Be1 S1 [P63mc, No. 186], electrons by HSE06 with spin–orbit coupling → largest ratio of power factor to scattering time at room temperature 6.6 ×10¹⁰ W/(m K² s), largest ratio of power factor to scattering time at 600 K 14 ×10¹⁰ W/(m K² s)
Bi2 O11 Te4 [P21/c, No. 14], electrons by r²SCAN with spin–orbit coupling (remark: The electrons are so heavy that they may hop rather than move in bands, which the calculation assumes) → largest ratio of power factor to scattering time at room temperature 4.4 ×10¹⁰ W/(m K² s), largest ratio of power factor to scattering time at 600 K 6.0 ×10¹⁰ W/(m K² s), largest ratio of power factor to scattering time at 900 K 6.7 ×10¹⁰ W/(m K² s)
CuZn2InSe4 [I-42m], holes by HSE06 with spin–orbit coupling → largest ratio of power factor to scattering time at room temperature 9.2 ×10¹⁰ W/(m K² s), largest ratio of power factor to scattering time at 600 K 33 ×10¹⁰ W/(m K² s), largest ratio of power factor to scattering time at 900 K 59 ×10¹⁰ W/(m K² s)
CuAlBr4 [P-42c], holes by HSE06 with spin–orbit coupling → largest ratio of power factor to scattering time at room temperature 9.7 ×10¹⁰ W/(m K² s), largest ratio of power factor to scattering time at 600 K 16 ×10¹⁰ W/(m K² s), largest ratio of power factor to scattering time at 900 K 16 ×10¹⁰ W/(m K² s)
W2MoSe4S2 [P3m1], electrons by r²SCAN with spin–orbit coupling (remark: The undoped crystal's own electrons and holes change the coefficient by 10 μV/K or more up to 10¹⁸ per cm³ at 600 K and up to 10¹⁹ at 900 K, and the second set's often at heavier doping and lower temperature too. Those values hang on the gap, and on giving electrons and holes the same relaxation time. r2SCAN usually makes a gap too narrow. HSE06 gives these bands a gap of 0.84 eV) → max. power factor/τ (Seebeck magnitude ≥ 100 μV/K, T = 300 K) 5.5 ×10¹⁰ W/(m K² s), max. power factor/τ (Seebeck magnitude ≥ 100 μV/K, T = 600 K) 11 ×10¹⁰ W/(m K² s), max. power factor/τ (Seebeck magnitude ≥ 100 μV/K, T = 900 K) 19 ×10¹⁰ W/(m K² s)
Cd4 Te5 Zn1 [R3m, No. 160], electrons by HSE06 with spin–orbit coupling → largest ratio of power factor to scattering time at room temperature 1.3 ×10¹⁰ W/(m K² s), largest ratio of power factor to scattering time at 600 K 3.4 ×10¹⁰ W/(m K² s), largest ratio of power factor to scattering time at 900 K 5.9 ×10¹⁰ W/(m K² s)
Cd1 Hg4 S5 [P3m1, No. 156], holes by r²SCAN with spin–orbit coupling (remark: The undoped crystal's own electrons and holes change the coefficient by 10 μV/K or more up to 10¹⁹ per cm³ at 300 K, up to 10²⁰ at 600 K and up to 10²⁰ at 900 K, and the second set's often at heavier doping and lower temperature too. Those values, of which some even have their sign reversed, hang on the gap, and on giving electrons and holes the same relaxation time. r2SCAN usually makes a gap too narrow) → max. power factor/τ (Seebeck magnitude ≥ 100 μV/K, T = 300 K) 3.6 ×10¹⁰ W/(m K² s), max. power factor/τ (Seebeck magnitude ≥ 100 μV/K, T = 600 K) 15 ×10¹⁰ W/(m K² s)
2-MnP4 [P-1], holes by HSE06 with spin–orbit coupling → largest ratio of power factor to scattering time at room temperature 17 ×10¹⁰ W/(m K² s), largest ratio of power factor to scattering time at 600 K 45 ×10¹⁰ W/(m K² s), largest ratio of power factor to scattering time at 900 K 63 ×10¹⁰ W/(m K² s)
Se4 Te2 W3 [P-6m2, No. 187], electrons by r²SCAN with spin–orbit coupling (remark: The undoped crystal's own electrons and holes change the coefficient by 10 μV/K or more up to 10¹⁸ per cm³ at 600 K and up to 10¹⁹ at 900 K, and the second set's often at heavier doping and lower temperature too. Those values hang on the gap, and on giving electrons and holes the same relaxation time. r2SCAN usually makes a gap too narrow. HSE06 gives these bands a gap of 0.77 eV) → largest ratio of power factor to scattering time at room temperature 10 ×10¹⁰ W/(m K² s), largest ratio of power factor to scattering time at 600 K 29 ×10¹⁰ W/(m K² s), largest ratio of power factor to scattering time at 900 K 49 ×10¹⁰ W/(m K² s)
orthorhombic LaInO3 [Pnma], holes by r²SCAN with spin–orbit coupling → largest ratio of power factor to scattering time at room temperature 19 ×10¹⁰ W/(m K² s), largest ratio of power factor to scattering time at 600 K 33 ×10¹⁰ W/(m K² s), largest ratio of power factor to scattering time at 900 K 35 ×10¹⁰ W/(m K² s)
Al2 Cu3 Ga1 Se6 [C2, No. 5], holes by r²SCAN with spin–orbit coupling (remark: The undoped crystal's own electrons and holes change the coefficient by 10 μV/K or more up to 10¹⁸ per cm³ at 900 K, and the second set's often at heavier doping and lower temperature too. Those values hang on the gap, and on giving electrons and holes the same relaxation time. r2SCAN usually makes a gap too narrow. HSE06 gives these bands a gap of 1.87 eV) → max. power factor/τ (Seebeck magnitude ≥ 100 μV/K, T = 300 K) 11 ×10¹⁰ W/(m K² s)
Bi1 O3 Y1 [R3c, No. 161], holes by HSE06 with spin–orbit coupling → largest ratio of power factor to scattering time at room temperature 15 ×10¹⁰ W/(m K² s), largest ratio of power factor to scattering time at 600 K 24 ×10¹⁰ W/(m K² s), largest ratio of power factor to scattering time at 900 K 23 ×10¹⁰ W/(m K² s)